{"formula": "CdCN2", "sg": "R-3m, rhombohedral", "xc": "rev-vdW-DF2", "computed bandgap [eV]": 2.21}
{"formula": "BaSiSb2O8", "sg": "C2/m, monoclinic", "xc": "mBJ", "computed bandgap [eV]": 4.13}